Calculated properties

Compound & Space group & Method & Result & measured \\
\hline
BaNi$_4$O$_8$ & #166 & r²SCAN+U & theoretical density 4.68 g/cm3; decomposition energy ΔE$_d$ (compound minus competing phases) 41 meV/atom & - \\
Rb$_2$O & #194 & r²SCAN & theoretical density 4.35 g/cm3; decomposition energy ΔE$_d$ (compound minus competing phases) 122 meV/atom; crystal binding energy relative to isolated atoms 2.38 eV atom⁻¹ & Rb2O (Fm-3m): density = 4 g/cm³, cohesive energy = 177.8 kcal/mol (atomization energy per formula unit) \\
CsCu$_2$CrSe$_4$ & #40 & r²SCAN & theoretical density 4.85 g/cm3; decomposition energy ΔE$_d$ (compound minus competing phases) 40 meV/atom; crystal binding energy relative to isolated atoms 3.42 eV atom⁻¹; electronic density of states at the Fermi level N(E$_F$) 0.38 per eV per atom & - \\
Ca$_2$Fe(CN)$_6$ & #162 & r²SCAN & theoretical density 2.07 g/cm3; decomposition energy ΔE$_d$ (compound minus competing phases) 140 meV/atom; crystal binding energy relative to isolated atoms 5.98 eV atom⁻¹ & - \\
CmRu2Si2 & I4/mmm & r²SCAN & theoretical density 9.93 g/cm3; decomposition energy ΔE$_d$ (compound minus competing phases) -160 meV/atom; crystal binding energy relative to isolated atoms 6.04 eV atom⁻¹; electronic density of states at the Fermi level N(E$_F$) 0.46 per eV per atom & - \\
NiZr$_4$S$_8$ & #11 & r²SCAN & theoretical density 4.12 g/cm3; decomposition energy ΔE$_d$ (compound minus competing phases) -4 meV/atom; crystal binding energy relative to isolated atoms 5.60 eV atom⁻¹ & - \\
NaTc$_2$As$_2$ & #139 & r²SCAN & theoretical density 6.10 g/cm3; decomposition energy ΔE$_d$ (compound minus competing phases) 89 meV/atom; crystal binding energy relative to isolated atoms 4.13 eV atom⁻¹; electronic density of states at the Fermi level N(E$_F$) 0.50 per eV per atom & - \\
RbTiI$_3$ & #194 & r²SCAN+rVV10 & theoretical density 4.52 g/cm3; decomposition energy ΔE$_d$ (compound minus competing phases) -5 meV/atom; crystal binding energy relative to isolated atoms 3.26 eV atom⁻¹ & - \\
Cs$_2$HfTe$_3$ & #15 & GGA-PBE & theoretical density 4.91 g/cm3; decomposition energy ΔE$_d$ (compound minus competing phases) -105 meV/atom; crystal binding energy relative to isolated atoms 3.55 eV atom⁻¹ & - \\
KScBr$_4$ & #59 & r²SCAN & theoretical density 3.31 g/cm3; decomposition energy ΔE$_d$ (compound minus competing phases) 175 meV/atom; crystal binding energy relative to isolated atoms 3.51 eV atom⁻¹ & - \\
Rb2HgSe2 & Ibam & r²SCAN+rVV10 & theoretical density 5.05 g/cm3; crystal binding energy relative to isolated atoms 2.56 eV atom⁻¹ & - \\
Ba$_3$SnN & #194 & r²SCAN+rVV10 & theoretical density 5.37 g/cm3; crystal binding energy relative to isolated atoms 3.77 eV atom⁻¹; electronic density of states at the Fermi level N(E$_F$) 0.65 per eV per atom & - \\